Within HSE06, Cd3In2GaP3Se3 [Cm] is found to have a shortest distance from P to its first shell of neighbours of 2.392 Å and a longest distance from P to its first shell of neighbours of 2.576 Å. PdP2 [C2/c] was studied in HSE06, where its shortest distance from P to its first shell of neighbours equals 2.201 Å and its longest distance from P to its first shell of neighbours equals 2.338 Å. Mg2Si2PSbAs2 [C2] was studied in r²SCAN, where its shortest distance from P to its first shell of neighbours equals 2.264 Å and its longest distance from P to its first shell of neighbours equals 2.540 Å. Within r²SCAN, Ga4NP2As [Cm] is found to have a shortest distance from P to its first shell of neighbours of 2.300 Å and a longest distance from P to its first shell of neighbours of 2.373 Å.